1. CeRh₃ intermetallic [#221]: PBEsol+SOC high-energy cut-off of the phonon spectrum 26 meV
2. B11 TiAu [P4/nmm]: PBEsol+SOC high-energy cut-off of the phonon spectrum 36 meV
3. TaV4W [F-43m]: DFT-r2SCAN high-energy cut-off of the phonon spectrum 51 meV
4. Hf₂Ga intermetallic [#140]: DFT-r2SCAN high-energy cut-off of the phonon spectrum 29 meV
5. ScZrAl₄ intermetallic [#216]: DFT-r2SCAN high-energy cut-off of the phonon spectrum 60 meV
6. Nb3SiC [Cmcm]: DFT-r2SCAN high-energy cut-off of the phonon spectrum 85 meV
7. LaTe₂ (lanthanum ditelluride) [#28]: PBEsol+SOC high-energy cut-off of the phonon spectrum 19 meV
8. YPtIn intermetallic [#189]: DFT-r2SCAN high-energy cut-off of the phonon spectrum 23 meV
9. BaZnSn intermetallic [#194]: DFT-r2SCAN high-energy cut-off of the phonon spectrum 22 meV
10. thulium copper germanide TmCu₂Ge₂ [#139]: DFT-r2SCAN high-energy cut-off of the phonon spectrum 36 meV
11. Y₃Rh₂PdSn₃ intermetallic [#189]: DFT-r2SCAN high-energy cut-off of the phonon spectrum 24 meV
12. G-phase Zr₆Ni₁₆Si₇: DFT-r2SCAN high-energy cut-off of the phonon spectrum 50 meV
13. B19 MoIr [#51]: PBEsol+SOC high-energy cut-off of the phonon spectrum 34 meV
14. Nb₂CAs MAX phase: DFT-r2SCAN high-energy cut-off of the phonon spectrum 75 meV
15. ScZrN2 [R-3m]: DFT-r2SCAN high-energy cut-off of the phonon spectrum 75 meV
16. MnP-type zirconium monotelluride [#62]: DFT-r2SCAN high-energy cut-off of the phonon spectrum 28 meV